Computed values

crystal & symmetry & system & functional & remark & result \\
\hline
hydroxylated (001) face of monoclinic-phase HfO$_{2}$ bearing 7.6 bridging OH groups per square nanometer & - & Hf atom (in C2H6HfN; bonded to N, and to 4 O of the surface) of the adsorbed product of the step O-H* + (O)2Hf(NMe2)2* → (O)3Hf(NMe2)* + HNMe2 (earlier: Hf(NMe2)4 binds at O-H and loses NMe2 as HNMe2, then the grafted group loses NMe2 as HNMe2 to another O-H), θ = 0.95 nm⁻² & HSE06 ΔSCF on r2SCAN+rVV10 geometries & its lab check passed, but had no case like this; the product may have lower forms; less sure for a transition metal in a compound & E$_{B}$(Hf 4f7/2) − E$_{B}$(substrate Hf 4f7/2) -0.97 eV \\
scandium trialuminide & #221 & randomly distributed Ta_Sc substitutional defects, defect-to-lattice-site ratio 2.9:100, corresponding to 12% of the scandium positions & LDA on PBEsol geometries & - & DOS at E$_{F}$ 0.34 states/(eV atom) \\
Al$_{4}$Sb$_{3}$As & #215 & manganese in an interstitial position ($\mathrm{Mn_{i}}$), alloy with an ordered atomic arrangement & HSE & a lower state may be missing; this method missed its lab check & maximum stable charge state 2 e; lowest stable defect charge state 0.00 e \\
amorphous phase of In-Ga-Zn-O with 1:1:4 cation stoichiometry & - & O atom (bonded to 1 In, 1 Ga and 2 Zn; 3.54 Å from the defect) at an O vacancy holding two H (charge +2; as one H on metal and a hydroxyl; the missing O was bonded to 2 In and 2 Zn; nearest metals In at 1.9 Å, Zn at 2.1 Å, Zn at 2.2 Å, Ga at 3.1 Å and In at 3.2 Å) & r²SCAN & not checked against measurements; a learned potential made the glass; without the cell's charged background, about 0.2 eV higher per unit of positive charge; with the core hole its sign may differ & initial-state O 1s core-level binding energy shift relative to the O average in the defect-free film 0.19 eV; initial-state O 1s core-level binding energy shift relative to the same atom in the defect-free structure -0.12 eV \\
amorphous indium gallium oxide with an atomic In:Ga ratio of 1:2 & - & O atom (bonded to 2 In and 1 Ga; 3.94 Å from the defect) at an O vacancy holding two H (charge 0; as two H on metals; the missing O was bonded to 3 Ga; nearest metals Ga at 1.9 Å, Ga at 2.3 Å, Ga at 2.4 Å, Ga at 2.9 Å and Ga at 3.0 Å) & HSE06 on r2SCAN geometries & such values missed their lab check; a learned potential made the glass & electric quadrupole coupling constant C_Q of the O-17 nucleus 4.58 MHz \\
amorphous Ga-Zn oxide (Ga:Zn = 5:1) & - & O atom (bonded to 2 Ga and 1 Zn; 3.57 Å from the defect) at an O vacancy (charge +2; the missing O was bonded to 3 Ga; nearest metals Ga at 2.2 Å, Ga at 2.5 Å, Ga at 2.6 Å, Ga at 3.1 Å and Zn at 3.1 Å) & r²SCAN & not checked against measurements; a learned potential made the glass; without the cell's charged background, about 0.2 eV higher per unit of positive charge; with the core hole its sign may differ & initial-state O 1s core-level binding energy shift relative to the O average in the defect-free film -0.26 eV; initial-state O 1s core-level binding energy shift relative to the same atom in the defect-free structure 0.01 eV \\
CH$_{3}$CH(CH$_{3}$)OH* dissociating to CH$_{3}$CH(CH$_{3}$)O* + H* on Ru(0001) at 3.1 Me-amd/nm² & - & 1.59 nm² cell, Me-amd: N,N'-dimethylacetamidinate & harmonic transition-state theory on rev-vdW-DF2 & this method missed its lab check on clean surfaces' barriers; may be too fast, as any rise to the separated fragments isn't counted & base-10 logarithm of the forward reaction rate constant in s⁻¹ at 200 °C 5.6; base-10 logarithm of the forward reaction rate constant in s⁻¹ at 300 °C 6.6; base-10 logarithm of the forward reaction rate constant in s⁻¹ at 400 °C 7.3; log10 γ (reaction probability per gas-phase collision with the surface, no blocking by the layer, 300 °C) -6.2 \\
Si dangling bond (backed by three C) with added S near the interface of nitrided SiO2 on the polar faces of 4H-SiC & - & depth 0.7 Å into 4H-SiC measured from interface 1, the (0001) Si face of 4H-SiC facing nitrided SiO$_{2}$ & HISS & one site in one model; a lower structure may be missing; the passivant also bonds to other atoms; its depth differs with its charge; the same calculation in HSE06 missed its lab check & (+1/0) charge transition level above the VBM of 4H-SiC 0.84 eV \\
GaAs (F-43m) with Hf on 3.12% of the Ga sites (6.9×10²⁰ cm⁻³) & - & periodic array of neutral dopants, at the undoped r2SCAN lattice, no spin-orbit coupling & r²SCAN & not checked against measurements; dopant states pin the Fermi level, so the carrier count is an estimate & doping-induced valence band edge shift (aligned at the host cores) -0.112 eV; valence-band-edge spectral weight after doping 94 %; projection of the VBM state onto Hf 3.0 %; minority-spin VBM minus majority-spin VBM 0.009 eV; doping-induced conduction band edge shift (aligned at the host cores) 0.036 eV; Bloch spectral weight of the CB edge 92 % \\
Rh(hfac)(CO)2 adsorbed on Rh(111) precovered with 10.2 Si per nm² & - & 1.57 nm² cell, hfac: hexafluoroacetylacetonate & r2SCAN+rVV10//rev-vdW-DF2 & the same calculation in rev-vdW-DF2 missed its lab check on clean surfaces; the surface itself rearranges; the slab's lower magnetic state isn't used & ΔE$_{ads}$ (negative for stable adsorption) -3.83 eV \\
hafnium zirconate & #7 & chromium replacing hafnium ($\mathrm{Cr_{Hf}}$), polar orthorhombic phase, Hf and Zr in alternate (001) planes, charge -2, spin 2, about C1 symmetry, nucleus: O with 1 Hf at 2.04 Å and 2 Zr at 2.04 to 2.14 Å, 2.66 Å from the atom with the most spin & DD-PBE0 on HSE06 geometries & - & Fermi contact hyperfine coupling a$_{iso}$ of ¹⁷O -5.62 MHz; ¹⁷O dipolar hyperfine coupling T (A∥ = a$_{iso}$ + 2T) -0.81 MHz; ¹⁷O quadrupolar coupling constant C$_{Q}$ 0.83 MHz; Voronoi atomic spin population ρ 0.027 electrons \\
molybdenum mononitride & #62 & osmium replacing molybdenum ($\mathrm{Os_{Mo}}$), Δμ$_{i}$ ≤ 0 and vacancy E$_{f}$ ≥ 0 as the only bounds on the rich limits, no limits from other compounds & RPBE on r2SCAN geometries & not checked against measurements; the perfect host can distort, which makes this less sure & Os impurity formation energy in the Mo-rich limit, referenced to bulk Os 2.54 eV; Os impurity formation energy in the N-rich limit, referenced to bulk Os 2.10 eV \\